DD-RSH-CAM predicts that Ge on Mo's site in 2H-MoS2 (P63/mmc) has a distance from the Ge atom to its nearest neighbour, S (charge -1) of 2.38 Å and a displacement of the Ge atom from the lattice site (charge -1) of 0.05 Å.

HSE gives S-site Ge (Ge$_{\mathrm{S}}$) in hawleyite (CdS) a distance from the Ge atom to its nearest neighbour, S (charge +4) of 2.37 Å, a displacement of the Ge atom from the lattice site (charge +4) of 2.21 Å, a distance from the Ge atom to its nearest neighbour, S (charge +2) of 2.39 Å, a displacement of the Ge atom from the lattice site (charge +2) of 1.69 Å, a distance from the Ge atom to its nearest neighbour, Cd (charge 0) of 2.57 Å and a displacement of the Ge atom from the lattice site (charge 0) of 0.08 Å.